DFT results

ScMnGe (P-62m); r²SCAN+rVV10; density of states within about 0.2 eV of the Fermi level 0.577 states/eV per atom; spin polarisation near the Fermi level -25.39 %; largest spin moment on one atom 3.789 μB
ordered Ba0.5Ca0.5IrO4 (C2); BLYP (remark: doubtful: it includes the strain energy of another functional's geometry); formation energy -1.70 eV per atom
Na2CdBr4 (Cmmm), -1.5% [001] uniaxial strain; mTASK (remark: doubtful); hole mass (harmonic mean over directions) 1.790 m_e
ordered BeSiP1.5As0.5 (C2); PBEsol; lowest optical phonon at the zone centre (negative if imaginary) 152.1 cm⁻¹
SrIr2Si2 (I4/mmm); r²SCAN; density of states within about 0.2 eV of the Fermi level 0.243 states/eV per atom
In2AsSb (P4/nmm), started as P4/nmm; LDA (remark: doubtful); density of states within about 0.2 eV of the Fermi level 0.344 states/eV per atom
Hf2FeNi9 (P4/mmm); PBEsol; formation energy -0.35 eV per atom
Li2InNiF8 (Cmmm); r²SCAN; calculated band gap 1.02 eV